BaZrO3 (I4/mcm), Ba on Zr's site, in the growth that favours it most by r2SCAN with HSE06 band edges → formation energy with Fermi level in mid gap 2.55 eV
HfO8Zr3 (P1), point defect Nb_Zr, Wyckoff 1a (0.53, 1.0, 0.5), at the chemical potential limit that most favors the defect by r2SCAN with HSE06 band edges → formation energy with Fermi level in mid gap -0.69 eV
K2LiGaF6 (Fm-3m), Ga on Li's site, in the growth that favours it most by r2SCAN with HSE06 band edges (remark: further charges may be stable) → formation energy with Fermi level in mid gap -0.83 eV
Ba2GaInO5 (Imma), point defect H_i, in the growth regime where the defect forms most readily by r2SCAN with HSE06 band edges → formation energy with Fermi level in mid gap 0.42 eV
2H-MoTe2 (P63/mmc), O on Te's site, in the growth that favours it most by r2SCAN+rVV10 with HSE06 band edges → formation energy with Fermi level in mid gap 1.17 eV
K2Zn(H2P2O7)2·2H2O (P-1), point defect V_H, most favourable growth environment for this defect, position 2i, (x, y, z) = (0.45, 0.23, 0.43) by r2SCAN with HSE06 band edges → formation energy with Fermi level in mid gap 0.35 eV
Bi2O10Te2W (C2/c), point defect Te_W, in the growth regime where the defect forms most readily by r2SCAN+rVV10 with HSE06 band edges → formation energy with Fermi level in mid gap 0.58 eV
Ag2GeMgO4 (I-4), point defect Ge_Mg, chemical potentials set by the host's decomposition products by r2SCAN with HSE06 band edges (remark: further charges may be stable) → formation energy with Fermi level in mid gap 0.43 eV
Ba3O7Sr4 (Immm), point defect La_Ba, Wyckoff 2a (0, 0, 0), at the chemical potential limit that most favors the defect by r2SCAN with HSE06 band edges (remark: further charges may be stable) → formation energy with Fermi level in mid gap -1.75 eV
Mg4Nb2O9 (P-3c1), Ti on Nb's site, in the growth that favours it most by r2SCAN with HSE06 band edges → formation energy with Fermi level in mid gap 0.51 eV
FNaO4PY (C2/m), point defect N_O, Wyckoff site 8j, x = 0.19, y = 0.32, z = 0.65, optimal growth conditions for forming the defect by r2SCAN with HSE06 band edges → formation energy with Fermi level in mid gap 1.51 eV
Cd4ZnTe5 (R3m), Mn on Zn's site, in the growth that favours it most by r2SCAN+rVV10 with HSE06 band edges → formation energy with Fermi level in mid gap -0.06 eV
O2ScSeY (P2_1/m), point defect N_O, lattice site 2e (0.97, 0.25, 0.1), growth environment where the defect forms most readily by r2SCAN with HSE06 band edges (remark: further charges may be stable) → formation energy with Fermi level in mid gap 0.86 eV
LiNbO3-type ZnTiO3 (R3c), interstitial Zn, in the growth that favours it most by r2SCAN with HSE06 band edges (remark: further charges may be stable) → formation energy with Fermi level in mid gap 0.16 eV
α-germanium nitride, point defect S_N, 6c site at fractional coordinates (0.0, 0.68, 0.04), chemical potentials from the compound's predicted decomposition products by r2SCAN with HSE06 band edges → formation energy with Fermi level in mid gap 1.85 eV
O9P2Ti2 (P-1), point defect Al_Ti, most favourable growth environment for this defect, position 2i, (x, y, z) = (0.14, 0.38, 0.31) by r2SCAN with HSE06 band edges (remark: further charges may be stable) → formation energy with Fermi level in mid gap 0.73 eV
HZO (P-1), point defect Zr_Hf, in the growth regime where the defect forms most readily by r2SCAN with HSE06 band edges (remark: further charges may be stable) → formation energy with Fermi level in mid gap 0.00 eV
GeO6Ta2 (Cc), point defect Ta_i, in the growth regime where the defect forms most readily by r2SCAN with HSE06 band edges (remark: further charges may be stable) → formation energy with Fermi level in mid gap 3.38 eV
Ge2O6Si (C2/c), point defect Al_Ge, in the growth regime where the defect forms most readily by r2SCAN with HSE06 band edges (remark: further charges may be stable) → formation energy with Fermi level in mid gap 1.00 eV
Bi6CaO20V4 (P-1), point defect Si_V, most favourable growth environment for this defect, position 2i, (x, y, z) = (0.34, 0.38, 0.25) by r2SCAN with HSE06 band edges (remark: further charges may be stable) → formation energy with Fermi level in mid gap 0.30 eV
O6PbTi2 (C2/m), point defect Sb_Pb, chemical potentials set by the host's decomposition products by r2SCAN with HSE06 band edges → formation energy with Fermi level in mid gap 0.06 eV
scandium carbodiimide (R-3c), point defect Al_Sc, chemical potentials set by the host's decomposition products by r2SCAN with HSE06 band edges → formation energy with Fermi level in mid gap 1.07 eV